DFT results

| Compound | Symmetry | Case | Functional | Remark | ω_max(Γ) [1/cm] |
|---|---|---|---|---|---|
| LuScTe2BrCl | No. 25 | (001) biaxial strain, ε = -3% | rVV10 | without LO-TO splitting | 272 |
| Cd2Hg2STe3 | P3m1 | - | PBEsol | without LO-TO splitting | 261 |
| hexagonal delafossite ScCuO2 | - | -3% axial strain along [1-100] at fixed cross-section | PBEsol | without LO-TO splitting | 761 |
| V2Mn | No. 139 | (110) biaxial strain, ε = -1.5% | PBEsol | without LO-TO splitting | 371 |
| MgFePt2 | No. 123 | - | SevenNet-l3i5 (machine-learned potential) | doubtful: it relaxed to a cell whose proportions differ from the given one's by over 8%; without LO-TO splitting | 341 |
| MgTi2C | No. 160 | - | HSE06 | without LO-TO splitting | 653 |
| HfSn2S6 | No. 148 | - | PET-OMat-S+D3(BJ) (machine-learned potential) | without LO-TO splitting | 326 |
| L12 Fe3Pt | No. 221 | (110) biaxial strain, ε = -2.4% | HSE06 | without LO-TO splitting | 269 |
| full-Heusler TiFe2Ge | - | at the lattice parameters of TiFe2Si | PBEsol | without LO-TO splitting | 325 |
| BaYSe2F | No. 123 | (001) biaxial strain, ε = -1% | PBEsol | without LO-TO splitting | 427 |
| CdHe2TiF6 | No. 225 | - | LDA | without LO-TO splitting | 691 |
| TaNb3Mo4 | No. 47 | - | HSE06 | without LO-TO splitting | 259 |